Calculated properties

Q: What does r2SCAN+rVV10 give for Mn2O3(OH) in Pmn2_1?
A: The calculated density is 4.57 g/cm3, the decomposition energy (negative if stable) is 32 meV per atom, the cohesive energy per atom is 4.81 eV atom⁻¹ and the electronic DOS g(EF) is 0.18 per eV per atom.

Q: What does r2SCAN+U give for Rb7Mn8F23 in Amm2?
A: The mean atomic volume is 16 Å3/atom.

Q: What does r2SCAN meta-GGA give for MgAgAs-type HoPdSb?
A: The mean atomic volume is 23 Å3/atom.

Q: What does DFT (PBE) give for Mn5O5(OH)3Br2 in Pm?
A: The maximum atomic magnetic moment μ_max is 3.06 Bohr magnetons, the spontaneous magnetization is 0.00 T and the energy of the lowest non-ferromagnetic order relative to the ferromagnetic state is -94 meV per magnetic atom.

Q: What does r2SCAN+U+rVV10 give for CoMnF4 in I41md?
A: The maximum altermagnetic splitting ΔE_max is 0.17 eV, the mean altermagnetic band splitting is 0.042 eV and the stabilization energy of the best altermagnetic state over the best non-altermagnetic state is 7.3 meV per magnetic atom.

Q: What does r2SCAN meta-GGA give for AgCuRu2O6 in Immm?
A: The net magnetization is 0.3 μ_B/atom.

Task: estimate the r2SCAN meta-GGA result for Ni2SiO4 in Fd-3m.
Answer: calculated density 5.35 g/cm3, decomposition energy (negative if stable) 4 meV per atom and cohesive energy per atom 5.58 eV atom⁻¹
Experiment gives Ni2SiO4 (Fd-3m) a density of 5.35 g/cm³ (spinel).

Q: What does r2SCAN+rVV10 give for Cd2As3I in C2/c?
A: The net magnetization is 0.0 μ_B/atom.

Q: What does r2SCAN+rVV10 give for Tl2CuRhBr6 in R-3?
A: The mean atomic volume is 26 Å3/atom.

Q: What does r2SCAN meta-GGA give for GdNiGe3 in Cmmm?
A: The calculated density is 7.97 g/cm3, the decomposition energy (negative if stable) is -6 meV per atom, the cohesive energy per atom is 4.66 eV atom⁻¹ and the electronic DOS g(EF) is 0.24 per eV per atom.

Task: estimate the r2SCAN meta-GGA result for raspite (PWO).
Answer: ε∞ (r2SCAN) 4.71
In the lab, PbWO4 (I41/a) shows an electronic permittivity of 4.3 (single crystal, in the basal plane, 293 K, infrared reflectivity oscillator fit).

Task: estimate the HSE06 hybrid DFT result for CaCuP in P63/mmc.
Answer: calculated smallest valence-to-conduction band separation at the same k-point 1.38 eV

Task: estimate the r2SCAN+rVV10 result for Tl4InS3 in I4/m.
Answer: formation energy -0.4 eV atom⁻¹

Task: estimate the r2SCAN+U result for Mn3PtO6 in Cmmm.
Answer: calculated density 7.16 g/cm3, decomposition energy (negative if stable) 28 meV per atom and electronic DOS g(EF) 0.19 per eV per atom

Q: What does r2SCAN+rVV10 give for Ta2Nb2O5F10 in Imm2?
A: The calculated density is 5.03 g/cm3 and the cohesive energy per atom is 6.02 eV atom⁻¹.

Q: What does HSE06 hybrid DFT give for MgCoWCl7 in P2/c?
A: The electronic band gap at the HSE06 level is 2.44 eV.

Q: What does r2SCAN meta-GGA give for CsCdTl3 in P4/mmm?
A: The calculated density is 8.01 g/cm3, the cohesive energy per atom is 1.69 eV atom⁻¹ and the electronic DOS g(EF) is 0.58 per eV per atom.

Task: estimate the r2SCAN+U result for CeCr3Re4O12 in Im-3.
Answer: mean atomic volume 11 Å3/atom

Task: estimate the HSEsol result for Cd2SiTe4 in I-4.
Answer: calculated smallest valence-to-conduction band separation at the same k-point 1.84 eV, calculated density 5.72 g/cm3 and decomposition energy (negative if stable) 4 meV per atom

Q: What does r2SCAN+rVV10 give for CuAlCr2Se4 in I-4?
A: The mean atomic volume is 23 Å3/atom.

Q: What does r2SCAN meta-GGA give for Nb6Fe16Al4Si3 in I4/mmm?
A: The net magnetization is 0.0 μ_B/atom.

Task: estimate the r2SCAN+rVV10 result for strontium cyanate in P2_1/c.
Answer: rigidity modulus 41 GPa and modulus of elasticity in tension 107 GPa

Q: What does r2SCAN+rVV10 give for FrCsPdBr4 in C2/m?
A: The mean atomic volume is 36 Å3/atom.

Task: estimate the r2SCAN+rVV10 result for Eu2IBrF2 in Pmma.
Answer: rigidity modulus 16 GPa and modulus of elasticity in tension 40 GPa